{"formula": "TaW2Ga2B4", "sg": "Immm", "xc": "r²SCAN", "cell volume per atom [Å^3/atom]": 10.8}
{"formula": "Cu8I8Ir4Te7", "sg": "#156", "xc": "r²SCAN", "cell volume per atom [Å^3/atom]": 28.3}
{"formula": "Hf3O8Sn2", "sg": "#14", "xc": "r²SCAN", "cell volume per atom [Å^3/atom]": 13.5}
{"formula": "Cu12MnSe24Si6Sr5", "sg": "#5", "xc": "r2SCANh", "cell volume per atom [Å^3/atom]": 23.4}
{"formula": "CsN15Ti6W6", "sg": "#162", "xc": "r²SCAN", "cell volume per atom [Å^3/atom]": 12.3}
{"formula": "Ir4Rh", "sg": "#87", "xc": "PBEsol", "cell volume per atom [Å^3/atom]": 13.9}
{"formula": "Mn3Fe4Co9", "sg": "Pm-3m", "xc": "r²SCAN", "cell volume per atom [Å^3/atom]": 11.6}
{"formula": "Li11Mg2Ga5Al6O24", "sg": "C2/m", "xc": "r²SCAN", "cell volume per atom [Å^3/atom]": 8.4}
{"formula": "Ga2NiSe4", "sg": "#164", "xc": "r2SCAN+rVV10", "cell volume per atom [Å^3/atom]": 22.5}
{"formula": "AlAuTe2", "sg": "#122", "xc": "r²SCAN", "cell volume per atom [Å^3/atom]": 30.0}
{"formula": "Co3GaSb2Ta3", "sg": "#44", "xc": "r²SCAN", "cell volume per atom [Å^3/atom]": 16.6}
{"formula": "Ga2GeO5", "sg": "C2/c", "xc": "r²SCAN", "cell volume per atom [Å^3/atom]": 9.8}
{"formula": "Ga4Li3Se8", "sg": "#81", "xc": "r2SCAN+rVV10", "cell volume per atom [Å^3/atom]": 23.7}
{"formula": "As2Co5Ga2", "sg": "#166", "xc": "r²SCAN", "cell volume per atom [Å^3/atom]": 14.6}
{"formula": "AlNa2O2", "sg": "#166", "xc": "r²SCAN", "cell volume per atom [Å^3/atom]": 12.5}
{"formula": "O2SrTl", "sg": "#166", "xc": "r²SCAN", "cell volume per atom [Å^3/atom]": 16.8}